First-principles data

rutile TiO2 in P42/mnm, Ir on Ti's site, charge +3, spin 1, about D2h symmetry, nucleus: Ti with 6 O at 1.91 to 2.09 Å, 3.65 Å from the atom with the most spin, mean of 4 alike by hybrid DFT (HSE06) (remark: hardly checked against measurements for such a metal; the ground state is unsure) → principal value of A(⁴⁷Ti) with the smallest magnitude -0.49 MHz, ⁴⁷Ti hyperfine matrix eigenvalue with the second-largest absolute value -0.56 MHz, principal value of A(⁴⁷Ti) with the largest magnitude -1.02 MHz, core-polarization contribution to the ⁴⁷Ti isotropic hyperfine coupling -0.10 MHz